1. orthorhombic ordered MgSe0.25Te0.75 [No. 31]: PET-OMat-S (machine-learned potential) energy of formation -1.0 eV/atom
2. CdMgO2 [P63/mmc]: GGA-PBEsol energy of formation -1.2 eV/atom
3. BiInO3 [Pnma]: MACE-MPA-0 (machine-learned potential) energy of formation -1.5 eV/atom
4. tetragonal CdMgPbSe4Zn [No. 82]: rSCAN (remark: doubtful: it includes the strain energy of another functional's geometry) energy of formation -0.8 eV/atom
5. trigonal ScYZr [No. 156]: BEEF-vdW energy of formation 0.1 eV/atom
6. chalcostibite CuS2Sb: r2SCAN+D3(BJ) energy of formation -0.4 eV/atom; vs experiment: formation enthalpy -119 kJ/mol (298 K, EMF)
7. MgTiIrGa [F-43m]: r²SCAN energy of formation -0.7 eV/atom
8. BaPdO3 [P63mc]: MS1 energy of formation -1.7 eV/atom
9. NiZrO3 [R-3]: GGA-PBEsol energy of formation -2.2 eV/atom
10. tetragonal HfIn2Zn3 [No. 123]: PET-OMAD-S (machine-learned potential) energy of formation 0.0 eV/atom
11. tetragonal InLaTe [No. 129]: PBEsol+D3(BJ) (remark: doubtful: it includes the strain energy of another functional's geometry) energy of formation -1.0 eV/atom
12. Ti3RePt2 [P4/mmm]: LDA energy of formation -0.8 eV/atom
13. orthorhombic CaF4Ge [No. 38]: RPA@r2SCAN (remark: doubtful: it includes the strain energy of another functional's geometry) energy of formation -3.0 eV/atom
14. orthorhombic GaIn4Sb3Te3 [No. 25]: LAK (remark: doubtful: it includes the strain energy of another functional's geometry) energy of formation -0.4 eV/atom
15. Na3La3S3Te2Se [Cm]: SevenNet-0 (machine-learned potential) energy of formation -1.7 eV/atom
16. monoclinic Al2Se5 [No. 12]: LDA energy of formation -0.6 eV/atom
17. orthorhombic CdHgMgSe3 [No. 44]: GGA-PBEsol energy of formation -0.7 eV/atom
18. Ti6InSn [P-6m2]: HSE energy of formation -0.2 eV/atom
19. cubic Ni2SbZn [No. 225]: LDA energy of formation -0.2 eV/atom
20. monoclinic HKO2Se [No. 11]: r²SCAN energy of formation -1.0 eV/atom
21. rhombohedral Cl6In2Pb [No. 146]: GGA-PBEsol energy of formation -1.1 eV/atom
22. YB2C2 [I4/mcm]: GGA-PBEsol energy of formation -0.5 eV/atom
23. monoclinic ScSn4Y2Zr [No. 8]: HSE energy of formation -0.7 eV/atom
24. monoclinic AgAlS2 [No. 5]: HSE (remark: doubtful: it includes the strain energy of another functional's geometry) energy of formation -0.8 eV/atom
25. Au2PdZn [P4/mmm]: r²SCAN energy of formation -0.2 eV/atom
26. rhombohedral Al4BSb5 [No. 160]: revTPSS (remark: doubtful: it includes the strain energy of another functional's geometry) energy of formation 0.1 eV/atom
27. Li3BiTe4 [Cmmm]: PET-OMAD-S (machine-learned potential) energy of formation -0.6 eV/atom
28. CaLuZn [I4mm]: GGA-PBEsol energy of formation -0.1 eV/atom
29. ScRhTe [F-43m]: SCAN+rVV10 energy of formation -1.3 eV/atom
30. MoNiAl [Imma]: SOGGA energy of formation -0.4 eV/atom
31. tetragonal Hg2P4PbSn [No. 82]: r2SCAN+SOC energy of formation 0.1 eV/atom
32. cubic AgBrI3Na3 [No. 221]: GGA-PBEsol energy of formation -1.2 eV/atom